PET-MAD-S 1.6 (machine-learned potential) gives BaIrSn (P4/nmm) an elastic constant C44 of 22.26 GPa, a Poisson's ratio (Hill average) of 0.249, a longitudinal speed of sound in a polycrystal of 2.713 km/s, a transverse speed of sound in a polycrystal of 1.568 km/s and an elastic Debye temperature of 169.4 K. PET-OMat-S (machine-learned potential) gives NbRuCoTi (F-43m) (remark: not the ground state) a formation energy of -0.31 eV per atom. HSE06 gives chalcopyrite CuBSe$_{2}$ (No. 122) (+0.5% biaxial strain in the (100) plane) a volume of 17.0 Å³ per atom. AM05 predicts that Al$_{3}$B$_{4}$N$_{5}$As$_{2}$ (No. 44) (remark: doubtful: it includes the strain energy of another functional's geometry) has a formation energy of -0.64 eV per atom.